NpBi2Na3Te6 (C2/m) by r2SCAN+rVV10 -> sizes of spin moments (with spin-orbit coupling, Np) 3.70 μB
VNi2TeSe2 (P2_1/m) by r2SCAN+rVV10 -> sizes of spin moments (with spin-orbit coupling, V) 1.02 μB
PtGd2BaO5 (P4/mbm) by r²SCAN -> sizes of spin moments (with spin-orbit coupling, Gd) 6.81 μB
NaUPd6 (P4/mmm) by r²SCAN -> sizes of spin moments (with spin-orbit coupling, U) 1.44 μB, net spin moment (with spin-orbit coupling) 1.52 μB per formula unit
NiFe4Hf5 (P4/mmm) by r²SCAN -> sizes of spin moments (with spin-orbit coupling, Ni) 0.26 μB
Mn2BaSb2 (I4/mmm) by r2SCAN+rVV10 -> sizes of spin moments (with spin-orbit coupling, Mn) 4.12 μB
IrCo2Br8 (P-1) by r2SCAN+U+rVV10 -> sizes of spin moments (with spin-orbit coupling, Co) 2.63 μB, net spin moment (with spin-orbit coupling) 0.86 μB per formula unit
MnPbTlBr5 (C2/c) by r2SCAN+U+rVV10 -> sizes of spin moments (with spin-orbit coupling, Mn) 4.42 μB
PaCrAsO6 (P-31c) by r2SCAN+U -> sizes of spin moments (with spin-orbit coupling, Cr) 2.29 μB, net spin moment (with spin-orbit coupling) 2.15 μB per formula unit
IrMnGe (Pnma) by r²SCAN -> sizes of spin moments (with spin-orbit coupling, Mn) 3.96 μB, net spin moment (with spin-orbit coupling) 4.01 μB per formula unit
W2FeB2 (P4/mbm) by r²SCAN -> sizes of spin moments (with spin-orbit coupling, Fe) 2.38 μB
NaUIBr4 (C2/m) by r2SCAN+U -> sizes of spin moments (with spin-orbit coupling, U) 1.84 μB
Ir6RhCo (P4/mmm) by r²SCAN -> sizes of spin moments (with spin-orbit coupling, Co) 1.97 μB
IrFe3 (Pmmn) by r²SCAN -> sizes of spin moments (with spin-orbit coupling, Fe) 2.85 μB
Tl3CeBr6 (P21/c) by r2SCAN+U -> sizes of spin moments (with spin-orbit coupling, Ce) 1.00 μB, net spin moment (with spin-orbit coupling) 0.99 μB per formula unit
RbCdNpTe3 (P21/m) by r2SCAN+rVV10 -> sizes of spin moments (with spin-orbit coupling, Np) 3.69 μB, net spin moment (with spin-orbit coupling) 3.88 μB per formula unit
Gd2H2IBr3 (P3m1) by r2SCAN+rVV10 -> sizes of spin moments (with spin-orbit coupling, Gd) 6.84 μB
PuO2H2Cl (P2_1/m) by r²SCAN -> sizes of spin moments (with spin-orbit coupling, Pu) 4.31 μB
Pt4IrNi7 (P-3m1) by r²SCAN -> sizes of spin moments (with spin-orbit coupling, Pt) 0.18 μB
VIrIn7O8 (F-43m) by r²SCAN -> sizes of spin moments (with spin-orbit coupling, V) 0.73 μB
NiCsI3 (P6_3/mmc) by r2SCAN+U+rVV10 -> sizes of spin moments (with spin-orbit coupling, Ni) 1.53 μB
FeHgBrF4 (C2/m) by r2SCAN+U+rVV10 -> sizes of spin moments (with spin-orbit coupling, Fe) 3.89 μB
Cu4Pt3Ti4 (Immm) by r²SCAN -> sizes of spin moments (with spin-orbit coupling, Ti) 0.33 μB
Cr2PbKF9 (Pnma) by r2SCAN+U -> sizes of spin moments (with spin-orbit coupling, Cr) 2.38 μB